Simulation summary

orthorhombic Gd2W3O12 [Pbcn] by r2SCAN meta-GGA → effective electron mass in the c direction 1.8 m₀, effective mass of electrons along the crystallographic b axis 2.1 m₀, electron m* (∥ a) 6.9 m₀
triclinic CuPdO3 [P-1] by r2SCAN meta-GGA → electron effective mass along a direction 22° from [100] 2.1 m₀, effective mass of electrons at an angle of 21° to the crystallographic c axis 2.9 m₀, electron effective mass at 3° from the normal to the ac plane 10 m₀
monoclinic Cs2Ac2USe6 [C2/m] by r2SCAN+rVV10 → electron m* (∥ a) 4.6 m₀, effective mass of electrons along the crystallographic b axis 14 m₀
hexagonal Ba3SrNb2O9 [P6_3/mmc] by r2SCAN meta-GGA → electron eff. mass (ab plane) 1.9 m₀, effective electron mass in the c direction 2.0 m₀